DD-PBE0 on HSE06 geometries gives the point defect Se(O) in monoclinic IGZO (InGaZnO₄) (P2/m, no. 10) (Ga and Zn ordered in rows, charge +1, spin 1/2, on the O site with 2 Ga and 2 Zn at a mean 2.03 Å, about Cs symmetry, nucleus: Ga with 3 O at 1.81 to 1.88 Å and 1 Se at 2.33 Å, 2.33 Å from the atom with the most spin, mean of 2 alike) (remark: this charge is never the stable one; the sign means little, as η is near 1) an e²qQ/h for ⁶⁹Ga of 29.9 MHz. HSE06 hybrid DFT gives a vacancy of Ga in wurtzite GaN (P63mc) (charge -1, spin 1, about Cs symmetry, nucleus: Ga with 4 N at 1.86 to 1.99 Å, 3.32 Å from the atom with the most spin, mean of 2 alike) an e²qQ/h for ⁶⁹Ga of -28.0 MHz, a η_EFG of 0.05, a ∫(ρ↑ − ρ↓) dV over the atom's Voronoi cell of -0.001 electrons, a s-orbital spin population in the atom's PAW sphere of -0.001 electrons and a p-orbital spin population in the atom's PAW sphere of -0.001 electrons. DD-PBE0 on HSE06 geometries gives the point defect Cr(Ga) in beta-gallium oxide (charge 0, spin 3/2, on the Ga site with 6 O at a mean 2.00 Å, about Cs symmetry, nucleus: Ga with 4 O at 1.83 to 1.87 Å, 3.35 Å from the atom with the most spin, mean of 2 alike) an e²qQ/h for ⁶⁹Ga of 15.2 MHz and a ∫(ρ↑ − ρ↓) dV over the atom's Voronoi cell of 0.003 electrons.